AM05 predicts that CaHfSb2 in R3m has a θ<sub>D</sub> from elastic constants of 217.3 K. DFT (PBEsol) gives Cd<sub>2</sub>SnSiP<sub>4</sub> in No. 82 a θ<sub>D</sub> from elastic constants of 323.3 K. PET-OMat-S (machine-learned potential) predicts that BaSrAlTaO<sub>6</sub> in No. 216 has a θ<sub>D</sub> from elastic constants of 531.8 K. DFT (PBEsol) predicts that ordered Mg<sub>0.5</sub>Hg<sub>0.5</sub>S in No. 122 has a θ<sub>D</sub> from elastic constants of 212.6 K. DFT (PBEsol) predicts that the Sc-Zr-Ga compound ScZr<sub>4</sub>Ga in No. 65 has a θ<sub>D</sub> from elastic constants of 218.7 K. LC-ωPBE gives the K-Rb-Ag-Bi compound K<sub>3</sub>RbAg<sub>2</sub>Bi<sub>2</sub> in No. 6 a θ<sub>D</sub> from elastic constants of 139.9 K. hybrid DFT (HSE06) predicts that the Nb-Ni-Al compound NbNi<sub>2</sub>Al in No. 123 has a θ<sub>D</sub> from elastic constants of 477.3 K. Experiment gives NbNi2Al (Heusler, Fm-3m) a Debye temperature of 280 K. EAM (force field) gives the Zr-Al compound Zr<sub>5</sub>Al in No. 65 a θ<sub>D</sub> from elastic constants of 238.8 K. DFT (PBEsol) predicts that Hf3GeC in Cmcm has a θ<sub>D</sub> from elastic constants of 368.5 K. DFT (PBEsol) predicts that ordered BeS<sub>0.5</sub>Se<sub>0.5</sub> in No. 122 has a θ<sub>D</sub> from elastic constants of 545.9 K. DFT (PBEsol) predicts that the Zr-Au-In compound ZrAuIn<sub>2</sub> in No. 123 has a θ<sub>D</sub> from elastic constants of 263.6 K. DFT (PBEsol) gives CsLiZrBr<sub>4</sub>Cl<sub>2</sub> in No. 5 a θ<sub>D</sub> from elastic constants of 119.2 K. DFT (PBEsol) gives the Sr-Sc-Pt-Ga compound SrScPt<sub>2</sub>Ga<sub>4</sub> in No. 38 a θ<sub>D</sub> from elastic constants of 263.6 K. PBEsol+D3(BJ) predicts that Sr6SnSiO2 in Fm-3m has a θ<sub>D</sub> from elastic constants of 351.8 K. PET-OMat-S (machine-learned potential) gives BaZrN<sub>2</sub> (barium zirconium nitride) in No. 122 a θ<sub>D</sub> from elastic constants of 301.6 K. DFT (PBEsol) predicts that MgZn<sub>2</sub>SSe<sub>2</sub> in No. 119 has a θ<sub>D</sub> from elastic constants of 274.9 K.